[PBEsol] V2Ru, (0001)-oriented slab, thickness ≈ 13 Å, indexed as {111} in the underlying cubic cell, Nb substituted for the outermost V: average nearest-neighbor distance ⟨dNN⟩ = 2.530 Å, distance between the outermost atomic planes = 12.49 Å, nearest-neighbor distance between a substituted site and the rest of the film = 2.561 Å
[HSE06] strontium tellurate (SrTeO4) [P2/c], (001) face, film thickness 10.6 Å: average nearest-neighbor distance ⟨dNN⟩ = 1.954 Å, height difference between the highest and lowest nuclei in the film = 9.969 Å, shortest interatomic distance d_min = 1.818 Å
[PBEsol] Ti6Al2O, (0001)-oriented slab, about 9 Å thick, orientation given in the ordered crystal's axes, with hafnium in place of the outermost titanium: average nearest-neighbor distance ⟨dNN⟩ = 2.269 Å, distance between the outermost atomic planes = 7.308 Å, nearest-neighbor distance between a substituted site and the rest of the film = 2.181 Å
[PBEsol] MnAu3, (0001)-oriented slab, ≈9 Å thick, Au → Pt substitution at the outermost Au sites: average nearest-neighbor distance ⟨dNN⟩ = 2.722 Å, distance between the outermost atomic planes = 6.896 Å, nearest-neighbor distance between a substituted site and the rest of the film = 2.643 Å